DFT results

aqueous-phase hydrolysis of the Si-O linkage by water in the Si(GeH3)3-OH cluster representing SiGe, 3 further explicit waters, in pure water, associative path; ωB97M-V/SMD//B3LYP-D4 (remark: this method missed its lab check); Gibbs free energy of activation ΔG‡ at 25 °C for the greatest climb from the reactants or any previously reached minimum: 84.1 kJ/mol; log₁₀(k_TST/s⁻¹) per bond (pure H₂O, 25 °C): -1.9